[PBEsol ΔSCF on r2SCAN+rVV10 geometries] pristine RuAl (110) facet, surface Ru atom (bonded to 6 Al and 4 Ru, and to 2 C of the adsorbate; 0.2 Å above the adsorbate-free surface's top heavy atom) beside intact adsorbed tricarbonyl(1,3-cyclohexadiene)ruthenium, at a coverage of 1.00/nm² (remark: its lab check passed, but had no case like this; its calibration, in a metal, may not carry over): Ru 3d5/2 core-level binding energy relative to E_F (calibrated against one experimental peak) = 279.24 eV
[PBEsol ΔSCF on r2SCAN+rVV10 geometries] pristine Ru(0001), surface Ru atom (bonded to 9 Ru, and to Ti of the adsorbate; level with the adsorbate-free surface's top heavy atom; one of 2 alike) beside the adsorbed product of the step Ti(NMe2)3* → Ti(NMe2)2* + NMe2* (earlier: Ti(NMe2)4 dissociates at its bond to NMe2), at a coverage of 0.99/nm² (remark: its lab check passed, but had no case like this; the product may have lower forms): Ru 3d5/2 core-level binding energy relative to E_F (calibrated against one experimental peak) = 279.59 eV, Ru 3d5/2 BE shift from the substrate signal = -0.41 eV